Relaxed structures from a DFT study of a free-standing 1.34 nm thick (001) film of Cu3Al (Pmmn); with the a axis shorter than b, 12 atomic layers, both faces Al/Cu-terminated and cut 0.77 Å above the next Cu layer

They can include metastable forms, forms that only their symmetry keeps from distorting, and reference structures, such as a clean host or a free molecule. Many lattices were held, and may come from another functional.

A film (6 Al and 18 Cu atoms), relaxed in PBEsol:
24
Lattice="4.1885 0 0 0 5.1371 0 0 0 26.9" pbc="T T F"
Al 0 0 7.584
Cu 0 2.569 7.65
Cu 2.094 1.277 8.209
Cu 2.094 3.86 8.209
Cu 0 1.283 9.772
Cu 0 3.854 9.772
Cu 2.094 0 10.451
Al 2.094 2.569 10.462
Al 0 0 11.98
Cu 0 2.569 11.984
Cu 2.094 1.277 12.705
Cu 2.094 3.86 12.705
Cu 0 1.291 14.195
Cu 0 3.846 14.195
Cu 2.094 0 14.916
Al 2.094 2.569 14.92
Al 0 0 16.438
Cu 0 2.569 16.449
Cu 2.094 1.286 17.128
Cu 2.094 3.851 17.128
Cu 0 1.291 18.691
Cu 0 3.846 18.691
Cu 2.094 0 19.25
Al 2.094 2.569 19.316

A film (6 Al and 18 Cu atoms), relaxed in r2SCAN:
24
Lattice="4.1885 0 0 0 5.1371 0 0 0 26.9" pbc="T T F"
Al 0 0 7.562
Cu 0 2.569 7.613
Cu 2.094 1.275 8.193
Cu 2.094 3.862 8.193
Cu 0 1.284 9.751
Cu 0 3.853 9.751
Cu 2.094 0 10.452
Al 2.094 2.569 10.461
Al 0 0 11.973
Cu 0 2.569 11.965
Cu 2.094 1.278 12.71
Cu 2.094 3.86 12.71
Cu 0 1.291 14.19
Cu 0 3.846 14.19
Cu 2.094 0 14.935
Al 2.094 2.569 14.927
Al 0 0 16.439
Cu 0 2.569 16.448
Cu 2.094 1.284 17.149
Cu 2.094 3.853 17.149
Cu 0 1.294 18.707
Cu 0 3.843 18.707
Cu 2.094 0 19.287
Al 2.094 2.569 19.338
